Relaxed structures from a DFT study of an O vacancy near the interface of amorphous Al2O3 on ZnO(11-20)

They can include metastable forms and reference structures, such as a clean host or a free molecule. Learned potentials proposed many of the starting structures, and made any amorphous part.

A periodic cell (Al100O277Zn128, charge +2), relaxed in HSE06:
505
Lattice="11.2082 10.4233 0 -11.2082 10.4233 0 0 0 24.4161" pbc="T T T"
Zn -3.705 13.145 0.206
Zn 7.503 13.166 0.215
O -7.258 7.18 0.495
O 3.941 7.173 0.49
O -1.524 1.739 0.572
Zn 3.817 5.165 0.577
O 7.55 10.024 0.567
O -3.652 10.063 0.565
Zn -1.655 10.22 0.562
Zn 9.545 10.213 0.563
O -1.51 12.176 0.573
Zn 3.843 15.6 0.586
O -3.668 4.624 0.725
O 1.856 4.633 0.73
Zn 1.977 7.931 0.727
Zn 7.639 7.875 0.684
O -3.648 15.031 0.731
O 1.872 15.06 0.731
Zn 2.009 18.347 0.733
Zn 1.843 2.626 0.758
O -1.741 7.298 0.807
Zn -3.581 7.932 0.778
O -9.218 9.82 0.822
O 2.013 9.82 0.836
O -7.442 12.519 0.816
O 3.789 12.522 0.829
Zn 1.87 13.059 0.767
O -1.731 17.702 0.83
Zn -1.905 5.263 0.891
Zn -7.472 10.506 0.889
Zn 3.751 10.516 0.889
Zn -1.879 15.651 0.89
Zn -0.878 2.557 2.234
Zn -6.379 7.832 2.238
Zn 4.814 7.844 2.2
Zn 6.716 10.599 2.242
O -4.511 12.519 2.187
O 6.716 12.533 2.206
Zn -0.837 12.956 2.238
Zn -4.591 15.621 2.244
O 4.717 4.666 2.272
Zn -4.571 5.244 2.266
O -4.517 7.248 2.349
O 6.675 7.214 2.315
O -6.349 9.825 2.319
O -0.822 9.798 2.333
O 4.877 9.82 2.326
O 10.36 9.773 2.344
Zn -10.187 10.424 2.345
Zn -4.491 10.555 2.266
O 4.724 15.111 2.28
O 1.022 1.99 2.373
O -0.822 4.55 2.357
Zn 1.017 5.236 2.434
O 1.105 7.191 2.396
Zn -0.751 7.838 2.395
Zn 1.036 10.426 2.353
O 1.063 12.415 2.384
Zn -6.355 13.109 2.364
Zn 4.876 13.149 2.374
O -0.792 14.963 2.36
Zn 1.058 15.658 2.443
O 1.154 17.614 2.422
Zn -0.666 18.249 2.373
Zn 7.851 7.973 3.574
Zn -3.557 13.016 3.79
O -1.734 2.01 3.93
O -3.63 4.633 3.933
Zn 3.849 5.223 3.927
O 3.905 7.215 3.875
O -7.284 7.251 3.91
O 7.615 9.83 3.89
O -3.601 9.862 3.904
Zn -7.32 10.415 3.936
Zn 3.907 10.47 3.921
O -7.331 12.414 3.929
O -1.708 12.413 3.928
O 3.921 12.432 3.949
Zn 7.608 13.089 3.859
O -3.611 15.048 3.914
Zn 1.991 2.593 3.969
O 2.003 4.58 3.993
Zn -1.756 5.21 3.984
O -1.717 7.196 3.991
Zn -3.585 7.862 3.96
Zn 1.98 7.857 3.97
O -9.199 9.832 3.988
O 2.051 9.82 3.994
Zn -1.714 10.422 3.958
Zn 9.512 10.479 3.959
Zn 2.036 13.03 3.983
O 2.028 15.009 4.003
Zn -1.718 15.59 3.984
Zn 3.88 15.694 3.953
O -1.703 17.59 3.996
Zn 2.056 18.283 4.02
Zn 4.404 7.944 5.547
Zn 6.719 10.43 5.544
Zn -4.496 10.472 5.546
O 6.721 12.391 5.522
O -4.496 12.521 5.526
O 1.084 1.983 5.608
Zn -0.785 2.616 5.554
O -0.787 4.591 5.589
O 4.787 4.585 5.556
Zn 1.079 5.2 5.624
Zn -4.515 5.251 5.559
O -4.494 7.23 5.593
O 1.128 7.189 5.621
Zn -0.768 7.804 5.599
Zn -6.357 7.852 5.554
O -6.364 9.843 5.559
O -0.766 9.79 5.578
O 4.849 9.788 5.557
O 10.413 9.793 5.579
Zn -10.12 10.427 5.608
Zn 1.101 10.419 5.609
O 1.116 12.396 5.607
Zn -6.445 12.959 5.567
Zn -0.756 13.001 5.555
Zn 4.859 13.06 5.566
O -0.774 14.99 5.592
O 4.825 15.033 5.557
Zn -4.521 15.066 5.564
Zn 1.101 15.624 5.626
O 1.103 17.608 5.622
Zn -0.749 18.247 5.604
Zn 7.654 13.024 7.148
O -1.686 1.96 7.192
Zn 2.018 2.578 7.241
O -3.57 4.572 7.15
O 2.023 4.564 7.232
Zn -1.7 5.187 7.239
Zn 3.882 5.161 7.222
O -7.281 7.192 7.175
O -1.687 7.172 7.219
O 3.926 7.157 7.194
Zn -3.555 7.823 7.218
O 7.645 9.75 7.158
O -9.187 9.774 7.21
O -3.559 9.814 7.151
O 2.061 9.76 7.206
Zn -7.315 10.391 7.196
Zn -1.67 10.373 7.239
Zn 3.907 10.446 7.206
Zn 9.541 10.427 7.231
O -7.312 12.384 7.202
O -1.649 12.365 7.2
O 3.937 12.402 7.178
Zn -3.51 12.928 7.217
Zn 2.057 13.014 7.23
O -3.551 14.971 7.187
O 2.044 14.991 7.228
Zn -1.662 15.563 7.245
Zn 3.909 15.633 7.198
O -1.667 17.561 7.223
Zn 2.056 18.217 7.245
Zn 1.994 7.786 7.286
Zn 7.88 7.932 7.645
Zn -0.746 2.54 8.834
O -0.765 4.517 8.841
O 4.84 4.545 8.815
Zn -4.488 5.188 8.775
Zn -6.343 7.782 8.813
Zn -0.748 7.759 8.845
Zn 4.85 7.795 8.839
O 10.437 9.721 8.841
O -6.353 9.76 8.78
O 4.865 9.755 8.769
Zn -10.109 10.385 8.848
Zn -4.476 10.351 8.823
Zn 1.116 10.384 8.846
Zn 6.717 10.409 8.835
O -4.46 12.345 8.812
O 6.758 12.363 8.783
Zn -0.709 12.944 8.842
Zn -6.329 12.977 8.809
Zn 4.891 13.019 8.798
O 4.846 14.992 8.81
Zn -4.502 15.559 8.81
O 1.134 1.942 8.879
Zn 1.101 5.13 8.894
O 1.127 7.12 8.896
O 6.721 7.127 8.901
O -4.467 7.167 8.853
O -0.742 9.738 8.856
O 1.172 12.364 8.868
O -0.742 14.931 8.851
Zn 1.134 15.551 8.886
O 1.164 17.541 8.879
Zn -0.67 18.172 8.87
O -3.547 4.5 10.334
O -1.627 1.825 10.448
O -7.24 7.124 10.434
O -1.652 7.075 10.436
O 3.958 7.113 10.434
O -9.169 9.713 10.41
O -3.509 9.691 10.38
O 2.056 9.709 10.41
O 7.688 9.663 10.355
Zn -7.313 10.373 10.393
Zn 3.9 10.381 10.391
O -7.226 12.361 10.419
O 4.002 12.361 10.404
Zn -3.472 12.924 10.418
Zn 7.729 12.949 10.398
O -3.538 14.911 10.351
O -1.659 17.494 10.418
Zn 2.108 2.535 10.515
O 2.041 4.529 10.501
Zn -1.672 5.083 10.517
Zn 3.908 5.129 10.465
Zn -3.517 7.723 10.492
Zn 2.084 7.746 10.502
O -1.611 12.257 10.453
Zn 2.128 12.96 10.513
O 2.055 14.952 10.502
Zn -1.662 15.492 10.521
Zn 3.923 15.567 10.456
Zn 2.106 18.173 10.494
Zn 7.687 7.706 10.59
Zn -1.631 10.258 10.573
Zn 9.566 10.256 10.57
O -6.284 9.727 11.932
O 4.928 9.719 11.924
Zn -0.578 2.36 12.035
Zn -4.403 5.082 12.026
O 6.801 12.249 12.048
Zn -0.565 12.782 12.045
Zn -4.409 15.485 12.045
O -0.683 4.337 12.084
Zn -0.748 7.607 12.106
Zn -6.331 7.737 12.087
Zn 4.863 7.733 12.094
Zn -4.398 10.22 12.096
Zn 6.81 10.224 12.094
O -4.411 12.253 12.062
Zn -6.32 12.907 12.101
Zn 4.893 12.916 12.094
O -0.675 14.761 12.087
O -6.312 14.933 12.101
O 4.901 14.936 12.098
Zn -0.743 18.023 12.102
O 1.304 1.777 12.161
Zn 1.153 5.078 12.248
O -4.474 7.065 12.245
O 1.22 7.145 12.249
O -0.678 9.589 12.215
Zn -10.01 10.232 12.17
Zn 1.205 10.232 12.169
O 1.317 12.201 12.157
Zn 1.163 15.502 12.24
O 1.22 17.568 12.241
O -0.686 20.005 12.206
O 6.724 7.052 12.267
O -3.19 4.114 13.126
O -3.184 14.534 13.138
O -1.989 6.49 13.204
O -3.124 9.244 13.184
O 8.083 9.231 13.165
O -8.539 9.391 13.214
O 2.677 9.388 13.213
O -1.993 16.908 13.187
O 2.467 4.154 13.395
O 3.747 6.766 13.412
O -1.899 11.946 13.427
O 9.303 11.942 13.421
O -7.479 12.013 13.389
O 3.736 12.014 13.382
Al 7.764 12.862 13.442
O 2.471 14.581 13.396
O 3.749 17.194 13.409
Al -7.057 10.309 13.52
Al 4.155 10.31 13.515
Al -3.441 12.859 13.453
Al 3.995 5.012 13.614
Al -3.346 7.55 13.592
Al 7.867 7.544 13.608
Al 2.286 7.743 13.598
Al 4.001 15.44 13.608
Al 2.287 18.167 13.592
Al -1.547 4.809 13.654
Al -1.539 15.231 13.657
Al 2.183 2.381 13.788
Al 2.19 12.808 13.787
Al -1.618 9.929 13.918
Al 9.584 9.925 13.912
O 0.565 2.862 14.369
O 0.209 5.538 14.356
O 5.554 9.975 14.443
O 0.568 13.289 14.362
O 0.206 15.964 14.355
O -5.663 9.974 14.457
O -0.119 0.247 14.609
O -0.112 10.676 14.616
O -1.276 8.322 14.84
O -4.422 12.418 14.833
O 6.785 12.421 14.825
O -1.291 18.734 14.832
Al -0.821 1.935 14.851
Al -0.814 12.361 14.857
O -6.292 14.629 14.862
O 4.917 14.631 14.858
O -1.695 3.693 15.081
O 1.357 8.114 15.097
O -1.688 14.118 15.087
O 1.351 18.54 15.091
Al -0.065 7.06 15.165
Al -0.066 17.485 15.166
Al 1.274 4.335 15.304
O -3.694 7.316 15.334
O 7.511 7.306 15.342
Al 1.277 14.762 15.3
Al -4.419 10.686 15.389
Al 6.786 10.692 15.388
O -2.656 10.383 15.516
O 8.546 10.375 15.508
O 2.739 5.541 15.698
Al -10.224 9.855 15.711
Al 0.987 9.854 15.717
O -8.792 10.799 15.706
O 2.422 10.794 15.711
O 2.739 15.965 15.698
O 2.516 2.979 15.768
O 2.517 13.401 15.763
Al -5.059 13.637 15.962
Al 6.151 13.641 15.956
Al 3.775 4.148 16.262
O -4.347 4.852 16.254
O -6.237 7.702 16.327
O 4.97 7.704 16.328
Al -2.242 7.788 16.281
Al 3.777 14.571 16.257
O -4.349 15.271 16.259
Al -2.246 18.205 16.286
Al -4.908 6.521 16.43
Al 6.291 6.513 16.44
O -1.082 1.811 16.608
O -0.916 6.643 16.644
O -1.073 12.238 16.614
O -0.914 17.067 16.646
Al -1.242 3.567 16.785
Al -1.236 13.993 16.79
O 0.357 4.358 16.879
Al -8.051 11.928 16.853
Al 3.16 11.928 16.855
O -6.566 13.112 16.946
O 4.644 13.11 16.94
O 0.363 14.784 16.878
Al 3.435 6.74 16.975
Al 3.44 17.162 16.976
O -4.876 10.492 17.069
O 6.33 10.495 17.067
Al -1.759 10.604 17.085
Al 9.443 10.601 17.081
O -0.119 9.734 17.209
O -0.124 20.155 17.203
O -3.94 13.166 17.36
O 7.269 13.169 17.353
O 4.543 5.374 17.465
O 4.541 15.792 17.465
Al -6.189 9.122 17.612
Al 5.016 9.122 17.613
O 1.721 6.812 17.717
O -2.502 8.792 17.681
O 8.702 8.79 17.681
O 1.725 17.237 17.716
O -7.279 10.488 17.833
O 3.931 10.49 17.84
Al -3.787 4.573 17.912
Al -3.787 14.989 17.914
Al 0.178 5.905 17.981
O -4.005 6.58 17.996
Al 0.185 16.329 17.979
O -4.007 17.001 18.001
O -2.021 4.428 18.144
O -2.021 14.852 18.145
Al -4.185 11.677 18.225
Al 7.021 11.682 18.222
O -7.347 7.901 18.394
O 3.857 7.903 18.393
O -9.063 12.027 18.426
O 2.147 12.032 18.428
O -2.534 11.158 18.619
O 8.67 11.155 18.616
O 2.766 4.157 18.858
Al -3.63 8.086 18.863
Al 7.578 8.084 18.866
Al -0.115 9.04 18.86
O 2.768 14.586 18.868
Al -0.111 19.466 18.855
Al 4.494 4.478 19.019
Al 4.497 14.907 19.023
Al 1.316 3.052 19.096
O -0.52 7.316 19.12
Al 2.342 7.662 19.132
O -5.077 9.095 19.131
O 6.131 9.093 19.133
Al 1.318 13.481 19.101
O -0.516 17.742 19.116
Al 2.345 18.085 19.132
Al -8.381 10.565 19.174
Al 2.824 10.568 19.178
O -4.956 14.595 19.228
O 6.255 14.596 19.225
O -9.584 9.255 19.295
O 1.623 9.255 19.3
O -0.348 2.391 19.36
O 0.383 4.755 19.407
O -0.347 12.821 19.363
O 0.379 15.184 19.407
Al -1.245 3.951 19.733
Al -1.245 14.379 19.735
O -4.923 11.896 19.909
O 6.284 11.897 19.908
Al -1.528 11.696 20.074
Al 9.678 11.69 20.072
O -0.825 9.962 20.197
O 10.381 9.954 20.195
O -2.567 2.778 20.307
O -2.567 13.207 20.31
Al -5.491 10.255 20.424
Al 5.715 10.258 20.421
O 2.178 6.65 20.475
O -3.062 7.73 20.487
O 8.148 7.722 20.491
Al -4.245 13.552 20.497
Al 6.966 13.555 20.497
O 2.177 17.076 20.477
Al 2.311 4.813 20.647
Al -1.416 6.96 20.625
O -7.296 10.31 20.636
O 3.911 10.315 20.639
Al -1.406 17.384 20.616
Al 2.324 15.24 20.653
O 4.178 4.724 20.763
O 4.187 15.157 20.767
O 1.761 3.046 20.865
O -1.747 5.234 20.886
O 1.763 13.477 20.87
O -1.751 15.664 20.89
O -4.337 4.369 21.793
O -0.188 7.612 21.758
O 6.629 9.649 21.811
O -4.576 9.653 21.814
O -4.342 14.792 21.794
O -0.188 18.031 21.763
O -1.076 1.184 21.968
Al -0.333 9.959 21.951
O -9.833 10.589 22.024
O 1.379 10.602 22.028
O -1.065 11.623 21.968
Al -0.337 20.37 21.952
Al 5.272 5.074 22.074
O -5.753 6.839 22.13
O 5.441 6.834 22.117
Al 1.592 7.097 22.119
Al -4.113 7.784 22.088
Al 7.082 7.777 22.074
Al 5.282 15.503 22.08
Al 1.602 17.521 22.126
Al 1.639 1.97 22.187
Al 1.644 12.404 22.194
O 1.831 5.281 22.349
Al -8.074 10.116 22.307
Al 3.132 10.122 22.309
O 1.842 15.707 22.352
Al -2.572 4.945 22.471
O -8.279 8.279 22.522
O 2.919 8.282 22.517
Al -2.584 15.37 22.468
O -7.917 11.999 22.702
O 3.295 12.005 22.714
O -2.747 6.784 22.771
O -2.771 17.204 22.799
O -2.426 3.319 23.116
O -2.424 13.749 23.118
Al -1.093 2.279 23.359
Al -6.631 7.928 23.378
Al 4.558 7.924 23.364
O -1.036 9.228 23.421
Al -1.085 12.715 23.36
O -1.042 19.638 23.427
O 0.671 2.767 23.484
Al -0.987 7.364 23.519
O -6.698 9.816 23.549
O 4.506 9.814 23.548
O 0.679 13.212 23.489
O -6.581 14.593 23.483
O 4.635 14.594 23.485
Al -0.972 17.775 23.524
O -0.906 5.328 23.572
Al -4.852 10.163 23.575
Al 6.351 10.158 23.572
O -5.095 11.999 23.619
O 6.12 11.991 23.631
Al -6.665 12.818 23.642
Al 4.554 12.822 23.65
O -0.898 15.756 23.57
Al 0.841 5.098 23.747
Al 0.852 15.51 23.748
O 6.359 8.248 23.765
O -4.825 8.257 23.779
O 0.872 6.993 23.892
O 0.879 17.415 23.902
